Simulation summary

compound & space group & method & ρ0λ along c [10⁻¹⁶ Ω m²] \\
\hline
tetragonal Cu1 In2 Pd3 & P4/mmm, tetragonal & DFT (r2SCAN) & 10.91 \\
tetragonal Mo1 Rh2 Ti3 & P4/mmm, tetragonal & DFT (r2SCAN) & 19.94 \\
hexagonal Li1 Mg1 & P6̄m2, hexagonal & AM05 & 12.58 \\
tetragonal Ir1 Pt1 & P4/mmm, tetragonal & r²SCAN+rVV10 & 3.491 \\
tetragonal Ag1 Al1 La1 Si2 & I4mm, tetragonal & DFT (r2SCAN) & 46.54 \\
tetragonal Al2 Ba1 Pt2 & I4/mmm, tetragonal & DFT (PBEsol) & 21.57 \\
tetragonal Al1 Ga1 Zr1 & P4/nmm, tetragonal & DFT (r2SCAN) & 16.03 \\
ThCr2Si2-type BaRh2As2 & I4/mmm & DFT (r2SCAN) & 16.83 \\
AgPdZn2 & P4/mmm & DFT (r2SCAN) & 8.443 \\
rhombohedral Ag2 Cu3 Ge1 & R3̄m, rhombohedral & DFT (r2SCAN) & 7.934 \\
tetragonal In1 Nb1 Ti1 Zn1 & P4mm, tetragonal & DFT (r2SCAN) & 59.60 \\
Ba4SnP & P4/mmm & DFT (r2SCAN) & 42.01 \\